Crystal & Case & Method & Remark & Result \\
\hline
wurtzite AlN & germanium-germanium pair ($\mathrm{Ge_{Al}}$–$\mathrm{Ge_{Al}}$), charge +1, spin 1/2, about Cs symmetry, nucleus: N with 3 Al at 1.87 to 1.91 Å and 1 Ge at 1.96 Å, 1.96 Å from the atom with the most spin & HSE06 & this charge is never the stable one & isotropic ¹⁴N hfcc 63.0 MHz; ¹⁴N anisotropic hyperfine constant b (A∥ = a + 2b) 5.96 MHz; e²Qq/h (¹⁴N) 1.51 MHz; asymmetry parameter η 0.09; ∫(ρ↑ − ρ↓) dV over the atom's Voronoi cell 0.131 electrons; s contribution to the site's PAW-sphere spin magnetisation 0.021 electrons \\
h-BN & magnesium-hydrogen pair ($\mathrm{Mg_{B}}$–$\mathrm{H_{i}}$), at the measured lattice, charge -1, spin 1/2, about Cs symmetry, nucleus: N with 3 B at 1.43 to 1.48 Å, 1.48 Å from the atom with the most spin, mean of 2 alike & DD-PBE0 on HSE06 geometries & this charge is never the stable one & isotropic ¹⁴N hfcc 10.2 MHz; ¹⁴N anisotropic hyperfine constant b (A∥ = a + 2b) 1.96 MHz; e²Qq/h (¹⁴N) -0.50 MHz; ∫(ρ↑ − ρ↓) dV over the atom's Voronoi cell 0.046 electrons \\